Computed values

The etch step (*Ge)2(*GeCl)SiCl + Cl(g) → (*Ge)(*GeCl)SiCl2 + *Ge• (Cl• breaking the Si-Ge back bond, from the Si side; Ge in place of three of the site's Si neighbours) on Si(100)-(2×1):Cl with one Cl on each dimer atom (simulation cell with a 1.18 nm² cross-section parallel to the surface) was studied in rev-vdW-DF2//r2SCAN+rVV10 (remark: not checked against measurements; without the halogen atom's spin-orbit coupling), where its adsorption energy before reaction (negative if bound) equals -0.39 eV.
An O atom (bonded to 3 Ga; 2.75 Å from the defect) at an O vacancy holding two H (charge 0; as two H on metals; the missing O was bonded to 3 Ga; nearest metals Ga at 1.6 Å, Ga at 2.1 Å, Ga at 2.4 Å, In at 3.3 Å and Ga at 3.4 Å) in amorphous In-Ga oxide (In:Ga = 1:1) was studied in HSE06 on r2SCAN geometries (remark: such values missed their lab check; a learned potential made the glass; includes a lasting rearrangement of the glass), where its ¹⁷O quadrupolar coupling constant C_Q equals 6.25 MHz.
VN (Fm-3m) (in tension along [111], other stresses relaxed) was studied in DFT (PBEsol) (remark: in r2SCAN the structure is unstable, or nearly so, even before it's strained), where its true stress σ at a tensile strain of 1% equals 3.70 GPa, its true stress σ at a tensile strain of 2.5% equals 8.87 GPa, its true stress σ at a tensile strain of 5% equals 16.6 GPa, its true stress σ at a tensile strain of 7.5% equals 23.0 GPa, its true stress σ at a tensile strain of 10% equals 28.0 GPa and its true stress σ at a tensile strain of 12.5% equals 33.4 GPa.
Within r2SCAN+rVV10//rev-vdW-DF2, H$_{2}$O* dissociation to OH* + H* on PF$_{3}$/Rh(111) with 3.0 PF$_{3}$ species/nm² (1.01 nm² of surface per periodic cell) (remark: the same calculation in rev-vdW-DF2 missed its lab check on clean surfaces' barriers; the slab's lower magnetic state isn't used) is found to have an E$_{a}$ from the adsorbed reactant of 1.05 eV, a reverse barrier referenced to the products adsorbed separately of 1.14 eV, a transition-state energy referenced to the vapour-phase reactant of 0.32 eV and a ΔΔE_TS (covered − clean, each vs. gas phase) of 0.00 eV.
Within ωB97M-V//ωB97X-D3(BJ), the gas-phase silylation Pt(CH3)2(CO)2 + Si2H6 → Pt(SiH3)(CH3)(CO)2 + SiH3CH3 (remark: not checked against measurements; a far lower saddle may exist) is found to have a TS enthalpy at 298 K relative to separated reactants (singlet pathway, step 1 of 2) of 82.5 kJ/mol.
Within B3LYP-D4/C-PCM, the aqueous oxidation of the Si-B bond of SiH2(OH)-BH3⁻ (a cluster model of boron-doped silicon) by H2O2 with F⁻ (one-step oxidation mechanism, with 3 additional explicit waters, etchant as a preformed complex at 1 M) (remark: this method missed its lab check; continuum solvation is poor at so high a charge) is found to have a free energy rise between the two structures that determine the ωB97M-V barrier (25 °C) of 128.4 kJ/mol.
The reaction O(surface) + 1/2 S2(g) → S(surface) + 1/2 O2(g) on initially bare α-quartz SiO2(0001), closed by siloxane bridges, after replacing 4.9 O per nm² by S (simulation cell with a 1.44 nm² cross-section parallel to the surface) was studied in r2SCAN+rVV10 (remark: not checked against measurements), where its cumulative average reaction energy up to this coverage, starting from zero equals 3.02 eV.
Within optB88-vdW//rev-vdW-DF2, HCOOH* → COOH* + H* on EtCp-precovered Ir(111) (1.9 EtCp/nm²) (1.61 nm² of surface per periodic cell) (remark: not checked against measurements) is found to have a surface reaction energy ΔE, each adsorbate in its own cell of -0.58 eV.
Within HSE06 ΔSCF on r2SCAN geometries, an O atom (neighbours Zn at 1.90 Å (which has 4 O), Zn at 1.92 Å (5 O), Zn at 1.96 Å (4 O); 2.74 Å from the defect) at an O vacancy holding two H (charge 0; as two H on metals; the missing O was bonded to 1 Ga and 3 Zn; nearest metals Ga at 1.6 Å, Zn at 2.1 Å, Zn at 2.2 Å, Zn at 3.0 Å and Zn at 3.5 Å) in amorphous GaZnO_x (Ga/Zn = 1/5) (remark: not checked against measurements; a learned potential made the glass; includes a lasting rearrangement of the glass) is found to have an E$_{B}$(O 1s) − ⟨E$_{B}$(O 1s, defect-free film)⟩ of -0.99 eV.
Within DFT (r2SCAN), an As dangling bond (backed by two Ga and one Al) with added F near the interface of Al2O3 on As-terminated GaAs(001) (1.0 Å into the GaAs from interface 2, the lower As-terminated (001) face of GaAs against Al2O3) (remark: one site in one model; the site was built around H, so may be tight; a lower structure may be missing; the passivant doesn't stay bonded at the defect; includes a wider rearrangement of the stack; the defect moves or rebonds away from this site; not checked against measurements) is found to have a reaction energy ΔE of passivation by atom exchange with F$_{2}$ molecules, for a Fermi level in the middle of the GaAs band gap (ΔE < 0 if exothermic) of -3.66 eV and a ΔE$_{pass}$ for HF → 1/2 H$_{2}$ passivation (exothermic < 0), E$_{F}$ at midgap of GaAs of -0.84 eV.
Within transition-state theory with Eckart tunneling on PW6B95-D3(BJ)//ωB97X-D3(BJ), the gas-phase protolysis RhF6 + HCOOH → Rh(HCOO)F5 + HF (remark: the same calculation in ωB97M-V missed its lab check on rates; another path may be far faster) is found to have a log10 k$_{HPL}$ at 100 °C (k in cm³/molecule/s) of -25.3, a log10 k$_{HPL}$ at 200 °C (k in cm³/molecule/s) of -22.7, a log10 k$_{HPL}$ at 300 °C (k in cm³/molecule/s) of -20.9 and a log10 k$_{HPL}$ at 400 °C (k in cm³/molecule/s) of -19.6.
The etch step (*C)2Si(OH)2 + H2O(g) + H2O(g) → (*C)Si(OH)3 + *CH + H2O(g) (H2O breaking the Si-C back bond, with a second H2O as the proton's relay; once the site has reacted with 1 H2O) on H-terminated 4H-SiC(0001) (one H per surface Si atom) (computational cell spanning 0.98 nm² in the surface plane) was studied in transition-state theory on RPBE//r2SCAN+rVV10 (remark: r2SCAN+rVV10 missed its lab check on barriers; a higher saddle may lie on the way; on the hexagonally stacked one of this polytype's two terraces), where its log₁₀ of the surface reaction rate constant k (s⁻¹) from the adsorbed state at 25 °C equals -42.3, its log₁₀ of the surface reaction rate constant k (s⁻¹) from the adsorbed state at 250 °C equals -19.7 and its log₁₀ of the surface reaction rate constant k (s⁻¹) from the adsorbed state at 600 °C equals -7.8.
Within r2SCAN-D4//ωB97X-D3(BJ), the exchange reaction MoHCl$_{3}$(g) + SiH$_{4}$(g) → MoH$_{2}$Cl$_{2}$(g) + SiH$_{3}$Cl(g) (remark: not checked against measurements) is found to have a H(products) − H(reactants) at 298 K of 61.7 kJ/mol.
Within LAK on r2SCAN+rVV10 geometries, N-doped 2H-MoTe$_{2}$ (P63/mmc) with 1% of Te sites substituted (2.6×10²⁰ cm⁻³) (bulk layered material, ordered neutral dopants, lattice constants fixed at pristine r2SCAN+rVV10 values, SOC neglected) (remark: not checked against measurements; the valence band edge is ill-defined) is found to have a doping-induced shift of the lowest level of the split valence band edge (minority spin) of -0.105 eV, a host VBM character of the lowest VBM-derived minority-spin level of 56 %, an energy shift on doping of the second-lowest component of the split valence band maximum in the minority-spin channel of 0.329 eV and a spectral weight of the second-lowest-energy component of the split valence band maximum in the minority-spin channel of 34 %.
Within DFT (r2SCAN), MoP (P-6m2) (WC-type structure, in tension along [0001], other stresses relaxed) is found to have a lateral strain in the [2$\bar{1}$$\bar{1}$0] direction at 1% elongation of -0.3 %, a lateral strain in the [2$\bar{1}$$\bar{1}$0] direction at 2.5% elongation of -0.7 %, a lateral strain in the [2$\bar{1}$$\bar{1}$0] direction at 5% elongation of -1.4 %, a lateral strain in the [2$\bar{1}$$\bar{1}$0] direction at 7.5% elongation of -2.1 %, a lateral strain in the [2$\bar{1}$$\bar{1}$0] direction at 10% elongation of -3.0 % and a lateral strain in the [2$\bar{1}$$\bar{1}$0] direction at 12.5% elongation of -4.0 %.
Within DFT (r2SCAN), an O atom (bonded to 2 In and 2 Ga; 3.75 Å from the defect) at two interstitial H from a split H2 (charge 0; as one H on metal and a hydroxyl; the metals nearest to either H are In at 1.9 Å, In at 2.4 Å, Ga at 2.4 Å, In at 2.5 Å and In at 2.9 Å) in amorphous In-Ga oxide (In:Ga = 3:1) (remark: not checked against measurements; a learned potential made the glass; with the core hole its sign may differ) is found to have an initial-state O 1s core-level binding energy shift relative to the O average in the defect-free film of -0.09 eV and an O 1s BE shift (initial state only, same atom, defective minus pristine) of 0.12 eV.